HSE06 on r2SCAN geometries run on a-InGaO (In:Ga = 1:5), O atom (bonded to 3 Ga; 2.88 Å from the defect) at an O vacancy holding one H (charge -1; as H on metal; the missing O was bonded to 3 Ga; nearest metals Ga at 1.4 Å, Ga at 1.9 Å, Ga at 2.0 Å, Ga at 3.2 Å and Ga at 3.5 Å) (remark: such values missed their lab check; a learned potential made the glass; metals trap two of the electrons, and in HSE06 such forms are almost never as stable as charge +1) finished: ¹⁷O quadrupole coupling C_Q (eQV_zz/h) = 5.77 MHz
HSE06 run on tetragonal SrTiO3 (I4/mcm), Pt on Ti's site, charge -1, spin 1/2, about C1 symmetry, nucleus: Ti with 6 O at 1.81 to 2.06 Å, 3.94 Å from the atom with the most spin (remark: some of the distortion may be the host's own) finished: atomic spin population (Voronoi partitioning) = 0.049 electrons, s-orbital spin population in the atom's PAW sphere = 0.003 electrons, p-orbital spin population in the atom's PAW sphere = 0.005 electrons, integrated d spin density inside the atomic PAW sphere = 0.051 electrons
r²SCAN run on Mo (Im-3m), ordered Ga-for-Mo substitution (1 per 16 Mo sites), neutral Mo15Ga supercell, space group Pm-3m finished: mean lattice parameter ⟨a⟩ (host-cell basis) = 3.146 Å
rev-vdW-DF2 run on amorphous SiO2 surface carrying 4.1 × 10¹⁴ OH/cm², band of the O-C stretch of CH3 bonded to O (mixed with the Si-O stretch of O bonded to C and Si; the higher in wavenumber of 2 such; one mode per cell) at the reacting site after the step O-H* + SiPh(OMe)3 → O-SiPh(OMe)2* + MeOH, cell area 1.5 nm² (remark: not checked against measurements; one small patch, and a learned potential made the glass; the product may have lower forms) finished: I_IR per cell (E ⊥ surface) = 67 km/mol
r2SCAN ΔSCF on r2SCAN+rVV10 geometries run on uncovered (110) face of tantalum, surface Ta atom (bonded to H and 10 Ta, and to C of the adsorbate; level with the adsorbate-free surface's top heavy atom; one of 3 alike) beside the adsorbed product of the step AlMe2* → AlMe* + Me* (earlier: AlMe3 monomer dissociates at its bond to Me), surface coverage 0.81 nm⁻² (remark: its lab check passed, but had no case like this; the product may have lower forms) finished: Ta 4f7/2 binding energy (referenced to the Fermi level, calibrated to one measured line) = 22.04 eV, Ta 4f7/2 relative binding energy (substrate line set to zero) = 0.47 eV, initial-state contribution to the substrate-referenced tantalum 4f7/2 binding-energy shift = 0.58 eV, screening component of the substrate-referenced tantalum 4f7/2 binding-energy shift = -0.11 eV
r²SCAN run on a-InZnO (In:Zn = 5:1), O atom (bonded to 1 In and 3 Zn; 3.29 Å from the defect) at an O vacancy (charge +2; the missing O was bonded to 2 In and 1 Zn; nearest metals Zn at 2.1 Å, In at 2.5 Å, In at 2.5 Å, Zn at 2.6 Å and In at 3.4 Å) (remark: not checked against measurements; a learned potential made the glass; without the cell's charged background, about 0.2 eV higher per unit of positive charge; with the core hole its sign may differ) finished: initial-state O 1s core-level binding energy shift relative to the O average in the defect-free film = 0.14 eV, initial-state oxygen 1s core-electron binding energy minus that of the same atom without the defect = -0.10 eV
RPBE//rev-vdW-DF2 run on CHOH adsorbed on Rh(211) already carrying 2.8 CH2CHCH2 adsorbates per square nanometre, surface cell area 1.07 nm² (remark: the same calculation in rev-vdW-DF2 missed its lab check on clean surfaces; an adsorbed state may be short-lived) finished: adsorption energy difference from the bare surface (positive if weaker) = 0.73 eV
PBEsol on r2SCAN geometries run on TaN (P-6m2), Ge_i (remark: not checked against measurements; it pushes an atom of N off its site) finished: solution energy of Ge relative to bulk Ge = 9.92 eV